Computed values

Ca$_{2}$ZnAs$_{2}$ (space group I4/mmm) / GGA-PBE / m$_{e}$*: 0.69 m_0
TlYS$_{2}$ (space group R-3m) / GGA-PBE (remark: doubtful) / m$_{e}$*: 0.99 m_0
zinc-blende InP (space group F-43m) / GGA-PBEsol / m$_{e}$*: 0.04 m_0; vs expt.: electron mass = 0.077 m_e (at Γ)
GaP, at a pressure of 1.5 GPa / vdW-DF2 (remark: doubtful) / m$_{e}$*: 0.31 m_0; vs expt.: GaP (F-43m): electron mass = 0.25 m_e (n-type, cyclotron mass, B along [100], pulsed-field cyclotron resonance)
B$_{2}$NP (space group P-4m2), -1.5% biaxial strain parallel to (001), zero out-of-plane strain / LDA (remark: doubtful) / m$_{e}$*: 0.32 m_0
BaSb$_{2}$O$_{6}$ (space group P-31m) / GLLB-SC / m$_{e}$*: 0.52 m_0
hexagonal Na$_{3}$Sb, +2% biaxial strain parallel to (0001), zero out-of-plane strain / rSCAN / m$_{e}$*: 0.10 m_0
α-Li$_{2}$O, at a pressure of 10 GPa / GGA-PBEsol / m$_{e}$*: 0.49 m_0
BN (space group F-43m), +0.5% biaxial strain in the (111) plane / GGA-PBE / m$_{e}$*: 0.39 m_0
Cu3LaAl2O6 (space group C2/m) / GGA-PBEsol (remark: doubtful) / m$_{e}$*: 0.64 m_0
fluorite CdF$_{2}$ / optB88-vdW / m$_{e}$*: 0.38 m_0; vs expt.: electron mass = 0.4 m_e
ordered Sn$_{0.5}$Si$_{0.5}$O$_{2}$ (space group I-4) / GGA-PBEsol / m$_{e}$*: 0.60 m_0
γ-Mg$_{2}$GeO$_{4}$ / AM05 / m$_{e}$*: 0.31 m_0
ZnO, at a pressure of 2 GPa / GGA-PBEsol / m$_{e}$*: 0.14 m_0; vs expt.: ZnO (wurtzite, P63mc) at ambient pressure: electron mass = 0.23 m_e (band mass, high-frequency limit, cyclotron resonance)
SiC (space group P3m1), at a pressure of 5 GPa / GFN1-xTB (tight binding) / m$_{e}$*: 0.60 m_0; vs expt.: SiC (α, wurtzite, P63mc) at ambient pressure: electron mass = 0.6 m_e
vacancy-ordered double perovskite Cs2SnCl6 (space group Fm-3m), at 4.5 GPa / LDA / m$_{e}$*: 0.34 m_0